r²SCAN+rVV10 predicts that Mg2P2Se6 in R-3 has a nearest neighbours (P–Se) of 2.19 Å and a nearest neighbours (Mg–Se) of 2.74 Å.